DFT results

ScGdCCl₂ in P3m1, no. 156 by r2SCAN+rVV10 -> local magnetic moment on Gd 6.93 μ_B, local magnetic moment on C -0.09 μ_B
Fe6AlGe in P-6m2 by r2SCAN meta-GGA -> local magnetic moment on Al -0.17 μ_B, local magnetic moment on Ge -0.13 μ_B
FeCu₂K₃F₉ in P-3m1, no. 164 by r2SCAN+U -> local magnetic moment on Cu -0.59 μ_B, local magnetic moment on Fe 3.78 μ_B
NpAg₂SrBr₈ in P-1, no. 2 by r2SCAN+rVV10 -> local magnetic moment on Np 2.98 μ_B
Zn₂NiCo in P4/mmm, no. 123 by r2SCAN meta-GGA -> local magnetic moment on Co 1.64 μ_B, local magnetic moment on Ni -0.05 μ_B
CoSc₂B₆ in Pbam, no. 55 by r2SCAN meta-GGA -> local magnetic moment on Co 0.94 μ_B
CuCa₂F₆ in P4₂/mnm, no. 136 by r2SCAN meta-GGA -> local magnetic moment on Cu 0.80 μ_B
Ni₁₄CrSb in P4/mmm, no. 123 by r2SCAN meta-GGA -> local magnetic moment on Cr -2.84 μ_B
MnTlNa₂I₆ in R3, no. 146 by r2SCAN+U+rVV10 -> local magnetic moment on Tl -0.18 μ_B, local magnetic moment on Mn 4.56 μ_B
CaMgCoF6 in P-31c by r2SCAN+U -> local magnetic moment on Co 2.65 μ_B
Ti₃MnS₆ in R-3, no. 148 by r2SCAN meta-GGA -> local magnetic moment on Mn 4.07 μ_B, local magnetic moment on S 0.03 μ_B
Zn₄CuMn in P4/mmm, no. 123 by r2SCAN meta-GGA -> local magnetic moment on Mn 3.82 μ_B
MnAgK₂Br₆ in C2/m, no. 12 by r2SCAN+U+rVV10 -> local magnetic moment on Ag -0.18 μ_B, local magnetic moment on Mn 4.28 μ_B
Rh₂AgF₁₂ in P-1, no. 2 by r2SCAN+rVV10 -> local magnetic moment on Ag 0.52 μ_B, local magnetic moment on Rh 0.98 μ_B
RhMgLi₂O₄ in P2/m, no. 10 by r2SCAN meta-GGA -> local magnetic moment on Rh 0.49 μ_B
Pt₃Pd₃Ni₂ in Pmmm, no. 47 by r2SCAN meta-GGA -> local magnetic moment on Ni 1.09 μ_B
Ni₂MnW in I4/mmm, no. 139 by r2SCAN meta-GGA -> local magnetic moment on W -0.51 μ_B, local magnetic moment on Mn 2.76 μ_B, local magnetic moment on Ni 0.11 μ_B
CrAmO4 in I41/amd by r2SCAN+U -> local magnetic moment on Cr 0.96 μ_B, local magnetic moment on Am 5.40 μ_B, local magnetic moment on O -0.06 μ_B
CrFeNaF₆ in P321, no. 150 by r2SCAN+U -> local magnetic moment on Fe 3.50 μ_B
MoAg₃Cl₇ in Cm, no. 8 by r2SCAN+U+rVV10 -> local magnetic moment on Mo 1.59 μ_B
VMnNi6 in P4/mmm by r2SCAN meta-GGA -> local magnetic moment on V -0.17 μ_B, local magnetic moment on Mn 3.71 μ_B
CrScKBr₆ in C2/c, no. 15 by r2SCAN+U+rVV10 -> local magnetic moment on Cr 3.57 μ_B
CoFeZr₂ in Fm-3m, no. 225 by r2SCAN meta-GGA -> local magnetic moment on Zr -0.38 μ_B, local magnetic moment on Fe 1.50 μ_B, local magnetic moment on Co 1.38 μ_B
FeNb₂B₂ in Immm, no. 71 by r2SCAN meta-GGA -> local magnetic moment on Fe 2.09 μ_B
NiCaO₃ in R-3c, no. 167 by r2SCAN+U -> local magnetic moment on Ni 0.85 μ_B, local magnetic moment on O -0.28 μ_B
Sc₂La₂Si₂O in I4/mmm, no. 139 by r2SCAN meta-GGA -> local magnetic moment on La 0.18 μ_B, local magnetic moment on Sc 0.09 μ_B
Cu2MnV3(PO4)6 in P1 by r2SCAN+U -> local magnetic moment on Mn 3.30 μ_B
SnTi₂La in Cmcm, no. 63 by r2SCAN meta-GGA -> local magnetic moment on La 0.24 μ_B
Cu₃Pt₁₂Rh in P4/mmm, no. 123 by r2SCAN meta-GGA -> local magnetic moment on Rh 1.00 μ_B
Cu₂Ni₆Co in P-6m2, no. 187 by r2SCAN meta-GGA -> local magnetic moment on Co 2.03 μ_B
CeKGeSe₄ in P2₁, no. 4 by r2SCAN+rVV10 -> local magnetic moment on Ce 1.01 μ_B
C₃₀H₂₂Cl₂CuN₂O₁₂ in P-1, no. 2 by r2SCAN+rVV10 -> local magnetic moment on Cu 0.67 μ_B